DFT results

Q: What does HSE06 (relaxed in HSE06) give for H_i defect in amorphous In-Ga-Zn oxide, cation ratio In:Ga:Zn = 4:1:1 (remark: a learned potential made the glass; not checked against measurements; the RPA puts such levels lower in energy)?
A: The standard deviation over samples of the transition level (+1/-1, between each charge's most stable site, counting only the hydride at -1) is 0.17 eV.

Q: What does HSE06 hybrid DFT give for H_i defect in amorphous In-Ga-Zn oxide, cation ratio In:Ga:Zn = 3:1:1 (remark: a learned potential made the glass; not checked against measurements; the RPA puts such levels lower in energy)?
A: The standard deviation over samples of the transition level (+1/-1, between each charge's most stable site, counting only the hydride at -1) is 0.10 eV.

Q: What does DD-PBE0 give for H_i in a-InGaZnO4 (quench rate 270 K/ps) (remark: a learned potential made the glass; not checked against measurements; some of its traps are shallow in r2SCAN, and may ionise in a larger cell)?
A: The standard deviation over samples of the transition level (+1/-1, between each charge's most stable site) is 0.25 eV.

Task: estimate the HSE06 hybrid DFT result for H interstitial in an amorphous In-Zn mixed oxide (In:Zn = 5:1 by moles of metal) (remark: a learned potential made the glass; not checked against measurements; the RPA puts such levels lower in energy).
Answer: standard deviation over samples of the transition level (+1/-1, between each charge's most stable site, counting only the hydride at -1) 0.07 eV

Q: What does r2SCAN meta-GGA give for oxygen vacancy in amorphous mixed Ga–Zn oxide, metal ratio Ga:Zn = 5:1 (remark: a learned potential made the glass; not checked against measurements; the RPA puts such levels lower in energy)?
A: The standard deviation over samples of the transition level (+2/0, between each charge's most stable site) is 0.15 eV.

Q: What does r2SCAN meta-GGA give for H_i defect in amorphous In-Ga-Zn oxide, cation ratio In:Ga:Zn = 1:1:4 (remark: a learned potential made the glass; not checked against measurements; the RPA puts such levels lower in energy)?
A: The standard deviation over samples of the transition level (+1/-1, between each charge's most stable site, counting only the hydride at -1) is 0.16 eV.

Task: estimate the DD-PBE0 result for oxygen vacancy in amorphous Ga2O3 (remark: a learned potential made the glass; not checked against measurements).
Answer: standard deviation over samples of the transition level (+2/0, between each charge's most stable site) 0.19 eV

Task: estimate the HSE06 hybrid DFT result for oxygen vacancy (V_O) in amorphous indium gallium zinc oxide with In:Ga:Zn = 2:1:2 (remark: a learned potential made the glass; not checked against measurements; the RPA puts such levels lower in energy).
Answer: standard deviation over samples of the transition level (+2/0, between each charge's most stable site) 0.13 eV

Task: estimate the HSE06 hybrid DFT result for H interstitial in an amorphous In-Zn mixed oxide (In:Zn = 1:3 by moles of metal) (remark: a learned potential made the glass; not checked against measurements; the RPA puts such levels lower in energy; some of its traps are shallow in r2SCAN, and may ionise in a larger cell).
Answer: standard deviation over samples of the transition level (+1/-1, between each charge's most stable site) 0.22 eV

Q: What does HISS give for an O vacancy in amorphous In-Ga-Zn oxide (In:Ga:Zn = 2:1:1) (remark: a learned potential made the glass; not checked against measurements)?
A: The standard deviation over samples of the transition level (+2/0, between each charge's most stable site) is 0.14 eV.

Task: estimate the DD-PBE0 result for interstitial H in amorphous In-Ga-Zn oxide (In:Ga:Zn = 1:4:1) (remark: a learned potential made the glass; not checked against measurements; some of its traps are shallow in r2SCAN, and may ionise in a larger cell).
Answer: standard deviation over samples of the transition level (+1/-1, between each charge's most stable site) 0.14 eV

Task: estimate the DD-PBE0 result for oxygen vacancy (V_O) in amorphous indium gallium zinc oxide with In:Ga:Zn = 4:2:3 (remark: a learned potential made the glass; not checked against measurements).
Answer: standard deviation over samples of the transition level (+2/0, between each charge's most stable site) 0.10 eV

Task: estimate the r2SCAN meta-GGA result for H interstitial in an amorphous In-Zn mixed oxide (In:Zn = 2:1 by moles of metal) (remark: a learned potential made the glass; not checked against measurements; the RPA puts such levels lower in energy; some of its traps are shallow in r2SCAN, and may ionise in a larger cell).
Answer: standard deviation over samples of the transition level (+1/-1, between each charge's most stable site) 0.15 eV

Task: estimate the HSE06 (relaxed in HSE06) result for H interstitial in an amorphous In-Zn mixed oxide (In:Zn = 1:2 by moles of metal) (remark: a learned potential made the glass; not checked against measurements; the RPA puts such levels lower in energy).
Answer: standard deviation over samples of the transition level (+1/-1, between each charge's most stable site, counting only the hydride at -1) 0.09 eV

Task: estimate the r2SCAN meta-GGA result for interstitial H in amorphous In-Ga-Zn oxide (In:Ga:Zn = 1:2:1) (remark: a learned potential made the glass; not checked against measurements; the RPA puts such levels lower in energy).
Answer: standard deviation over samples of the transition level (+1/-1, between each charge's most stable site, counting only the hydride at -1) 0.20 eV and standard deviation over samples of the transition level (+1/-1, between each charge's most stable site) 0.23 eV

Task: estimate the HISS result for H_i defect in amorphous In-Ga-Zn oxide, cation ratio In:Ga:Zn = 3:1:2 (remark: a learned potential made the glass; not checked against measurements).
Answer: standard deviation over samples of the transition level (+1/-1, between each charge's most stable site, counting only the hydride at -1) 0.08 eV